Si-terminated CoSi₂(111) with one Co atom 0.7 Å below the surface replaced by B was studied in BEEF-vdW on rescaled rev-vdW-DF2 geometries (remark: the same calculation in rev-vdW-DF2 missed its lab check on pure metals; the thin clean slab is slightly more stable with its upper planes slid), where its E_sub (B from BH₃(g) − 3/2 H₂(g), Co to FM bulk Co) equals 0.42 eV and its E_seg (vs. equivalent site 3.8 Å deep, negative when this site is preferred) equals -0.29 eV.
the F_Ni substitutional defect in the first atomic layer of the Ni-terminated δ-Ni₂Si(100) surface (axes b < a < c, F relaxes off the site) was studied in BEEF-vdW on rescaled rev-vdW-DF2 geometries (remark: the same calculation in rev-vdW-DF2 missed its lab check on pure metals; the clean slab may be magnetic), where its E_sub (F from HF(g) − ½ H₂(g), Ni to FM bulk Ni) equals -0.74 eV.
Si in place of one Ta atom 1.2 Å below the Si-terminated TaSi2(10-12) surface (Si relaxes off the site) was studied in BEEF-vdW on rescaled rev-vdW-DF2 geometries (remark: the same calculation in rev-vdW-DF2 missed its lab check on pure metals), where its substitution energy of Si for Ta relative to bulk Si and bulk Ta equals 2.36 eV and its E_seg (vs. equivalent site 4.2 Å deep, negative when this site is preferred) equals -1.69 eV.
a single B-for-W substitution 5.1 Å under the terminating Si plane of tetragonal WSi₂(112) (B relaxes off the site) was studied in RPBE on rescaled rev-vdW-DF2 geometries (remark: the same calculation in rev-vdW-DF2 missed its lab check on pure metals), where its energy change on replacing one tungsten atom with boron drawn from gaseous BH₃ less 3/2 H₂, the removed atom going to solid tungsten equals 3.59 eV.
Within rev-vdW-DF2, Al in place of one Sc atom 0.2 Å below the Al/Sc-terminated Al3Sc(111) surface (remark: this method missed its lab check on pure metals) is found to have a substitution energy of Al for Sc relative to bulk Al and bulk Sc of 1.74 eV and an E_seg (vs. equivalent site 4.9 Å deep, negative when this site is preferred) of -0.90 eV.
Within rev-vdW-DF2, In in place of one Ir atom 4.4 Å below the Ir(111) surface (remark: this method missed its lab check on pure metals) is found to have an energy change on replacing one iridium atom with indium drawn from gaseous InH₃ less 3/2 H₂, the removed atom going to solid iridium of -1.28 eV.
Within rev-vdW-DF2, Si in place of one Mo atom 3.1 Å below the Si-terminated tetragonal MoSi2(112) surface (remark: this method missed its lab check on pure metals) is found to have a substitution energy of Si for Mo relative to bulk Si and bulk Mo of 3.33 eV and an E_seg (vs. equivalent site 5.0 Å deep, negative when this site is preferred) of -0.70 eV.
Within RPBE on rescaled rev-vdW-DF2 geometries, W_Mo in Mo(111) (site depth 0.7 Å) (remark: the same calculation in rev-vdW-DF2 missed its lab check on pure metals) is found to have a substitution energy of W for Mo relative to bulk W and bulk Mo of 0.11 eV and an E_seg (vs. equivalent site 5.2 Å deep, negative when this site is preferred) of 0.09 eV.
Within r2SCAN+rVV10 on rescaled rev-vdW-DF2 geometries, F in place of one Cu atom 3.5 Å below the Al-terminated θ-CuAl2(001) surface (F relaxes off the site) (remark: the same calculation in rev-vdW-DF2 missed its lab check on pure metals) is found to have an E_sub (F from HF(g) − ½H₂(g), Cu to Cu(s)) of 0.88 eV.
Ta in place of one Si atom in the top plane of the Ru/Si-terminated CsCl-type RuSi(110) surface was studied in RPBE on rescaled rev-vdW-DF2 geometries (remark: the same calculation in rev-vdW-DF2 missed its lab check on pure metals), where its substitution energy of Ta for Si relative to bulk Ta and bulk Si equals 0.52 eV and its E_seg (vs. equivalent site 4.2 Å deep, negative when this site is preferred) equals 0.06 eV.
a single I-for-Si substitution in the terminating Ni/Si plane of NiSi(111) (axes b < a < c, I relaxes off the site) was studied in rev-vdW-DF2 (remark: this method missed its lab check on pure metals), where its E_sub (I from HI(g) − ½H₂(g), Si to Si(s)) equals -0.57 eV and its E_seg (vs. equivalent site 4.9 Å deep, negative when this site is preferred) equals -3.84 eV.
one indium atom incorporated in MnP-type RhSi at the rhodium lattice site 0.5 Å below the (011) surface terminated by silicon (axes b < a < c, In relaxes off the site) was studied in rev-vdW-DF2 (remark: this method missed its lab check on pure metals), where its energy change on replacing one rhodium atom with indium drawn from gaseous InH₃ less 3/2 H₂, the removed atom going to solid rhodium equals -0.89 eV.
As_Rh in Rh(110) (site depth 1.2 Å) (As relaxes off the site) was studied in BEEF-vdW on rescaled rev-vdW-DF2 geometries (remark: the same calculation in rev-vdW-DF2 missed its lab check on pure metals), where its energy change on replacing one rhodium atom with arsenic drawn from gaseous AsH₃ less 3/2 H₂, the removed atom going to solid rhodium equals -1.79 eV and its E_seg (vs. equivalent site 5.2 Å deep, negative when this site is preferred) equals -0.85 eV.
C substituting for one Si atom at a depth of 2.7 Å in Si-terminated IrSi(011) (axes b < a < c, C relaxes off the site) was studied in r2SCAN+rVV10 on rescaled rev-vdW-DF2 geometries (remark: the same calculation in rev-vdW-DF2 missed its lab check on pure metals), where its reaction energy for C substitution on the Si site, consuming CH₄(g) and producing 2 H₂(g) and Si(s) equals 4.71 eV and its E_seg (vs. equivalent site 4.5 Å deep, negative when this site is preferred) equals -0.72 eV.
Mo in place of one Zr atom 4.3 Å below the Si-terminated ZrSi2(021) surface (axes c < a < b) was studied in rev-vdW-DF2 (remark: this method missed its lab check on pure metals), where its substitution energy of Mo for Zr relative to bulk Mo and bulk Zr equals 1.84 eV and its E_seg (vs. equivalent site 4.6 Å deep, negative when this site is preferred) equals -0.04 eV.
Within RPBE on rescaled rev-vdW-DF2 geometries, C_Si defect 2.8 Å beneath the Si/Ti-terminated (131) surface of C54 TiSi₂ (axes a < b < c, C relaxes off the site) (remark: the same calculation in rev-vdW-DF2 missed its lab check on pure metals) is found to have a reaction energy for C substitution on the Si site, consuming CH₄(g) and producing 2 H₂(g) and Si(s) of 4.06 eV and an E_seg (vs. equivalent site 4.6 Å deep, negative when this site is preferred) of -0.34 eV.
Sn substituting for one Ru atom 2.3 Å beneath the stepped Ru(101̄5) surface was studied in RPBE on rescaled rev-vdW-DF2 geometries (remark: the same calculation in rev-vdW-DF2 missed its lab check on pure metals), where its energy to substitute tin for ruthenium, with solid α-tin and solid ruthenium as reservoirs equals 0.63 eV and its E_seg (vs. equivalent site 3.9 Å deep, negative when this site is preferred) equals -0.07 eV.
a substitutional Ir atom in the top layer of Cu(111) was studied in BEEF-vdW on rescaled rev-vdW-DF2 geometries (remark: the same calculation in rev-vdW-DF2 missed its lab check on pure metals), where its substitution energy of Ir for Cu relative to bulk Ir and bulk Cu equals 0.54 eV and its E_seg (vs. equivalent site 4.1 Å deep, negative when this site is preferred) equals 0.35 eV.
a substitutional O atom in the top layer of Pd(111) (O relaxes off the site) was studied in RPBE on rescaled rev-vdW-DF2 geometries (remark: the same calculation in rev-vdW-DF2 missed its lab check on pure metals; metastable, as the impurity lies lower away from the site), where its E_f(O_Pd) referenced to H₂O(g) − H₂(g) and solid Pd equals 2.35 eV and its E_seg (vs. equivalent site 4.5 Å deep, negative when this site is preferred) equals -1.16 eV.
Within rev-vdW-DF2, a single Hf-for-Co substitution 0.9 Å under the mixed Co–Si termination of CoSi(100) (remark: this method missed its lab check on pure metals; the clean slab may be magnetic) is found to have a reaction energy for substituting Hf for Co, consuming solid Hf and forming ferromagnetic solid Co of -0.03 eV.
Within RPBE on rescaled rev-vdW-DF2 geometries, As in place of one Ti atom 2.2 Å below the Ti(0001) surface (remark: the same calculation in rev-vdW-DF2 missed its lab check on pure metals; magnetic, but relaxed without spin) is found to have an energy change on replacing one titanium atom with arsenic drawn from gaseous AsH₃ less 3/2 H₂, the removed atom going to solid titanium of -1.67 eV and an E_seg (vs. equivalent site 4.5 Å deep, negative when this site is preferred) of 0.29 eV.
Al-terminated γ-TiAl(110) with one Ti atom replaced by Ru at a depth of 1.3 Å (indices of the four-atom cell) was studied in rev-vdW-DF2 (remark: this method missed its lab check on pure metals), where its substitution energy of Ru for Ti relative to bulk Ru and bulk Ti equals -0.41 eV and its E_seg (vs. equivalent site 4.2 Å deep, negative when this site is preferred) equals -0.44 eV.
a single Br-for-Al substitution 4.4 Å under the mixed Al–Ir termination of IrAl(110) was studied in BEEF-vdW on rescaled rev-vdW-DF2 geometries (remark: the same calculation in rev-vdW-DF2 missed its lab check on pure metals), where its E_sub (Br from HBr(g) − ½H₂(g), Al to Al(s)) equals 7.28 eV.
Al-terminated Al₃Ta(110) with one Ta atom 4.0 Å below the surface replaced by Ga (Ga relaxes off the site) was studied in r2SCAN+rVV10 on rescaled rev-vdW-DF2 geometries (remark: the same calculation in rev-vdW-DF2 missed its lab check on pure metals), where its energy change on replacing one tantalum atom with gallium drawn from gaseous GaH₃ less 3/2 H₂, the removed atom going to solid tantalum equals 0.83 eV.
Within RPBE on rescaled rev-vdW-DF2 geometries, substitutional In at a top-layer Si site of the Si-terminated NiSi₂(111) surface (remark: the same calculation in rev-vdW-DF2 missed its lab check on pure metals) is found to have an energy change on replacing one silicon atom with indium drawn from gaseous InH₃ less 3/2 H₂, the removed atom going to solid silicon of -1.82 eV and an E_seg (vs. equivalent site 4.6 Å deep, negative when this site is preferred) of -1.07 eV.
Within r2SCAN+rVV10 on rescaled rev-vdW-DF2 geometries, As in place of one Al atom 2.1 Å below the Al/Co-terminated CoAl(110) surface (remark: the same calculation in rev-vdW-DF2 missed its lab check on pure metals; the slab may have a lower magnetic state) is found to have an energy change on replacing one aluminum atom with arsenic drawn from gaseous AsH₃ less 3/2 H₂, the removed atom going to solid aluminum of 0.38 eV and an E_seg (vs. equivalent site 4.1 Å deep, negative when this site is preferred) of -0.54 eV.
Within rev-vdW-DF2, a substitutional Mg atom in the top layer of Al(111) (remark: this method missed its lab check on pure metals) is found to have a substitution energy of Mg for Al relative to bulk Mg and bulk Al of -0.23 eV and an E_seg (vs. equivalent site 4.7 Å deep, negative when this site is preferred) of -0.29 eV.
Within rev-vdW-DF2, substitutional Ni at a top-layer Al site of the Al-terminated Al₃Ti(110) surface (remark: this method missed its lab check on pure metals) is found to have an E_sub (Ni replacing Al, vs. solid Al and FM solid Ni) of 0.57 eV and an E_seg (vs. equivalent site 5.4 Å deep, negative when this site is preferred) of 0.10 eV.
a single I-for-Al substitution in the surface plane of RhAl(110) with mixed Al/Rh termination (I relaxes off the site) was studied in BEEF-vdW on rescaled rev-vdW-DF2 geometries (remark: the same calculation in rev-vdW-DF2 missed its lab check on pure metals), where its E_sub (I from HI(g) − ½H₂(g), Al to Al(s)) equals 0.59 eV and its E_seg (vs. equivalent site 4.3 Å deep, negative when this site is preferred) equals -5.59 eV.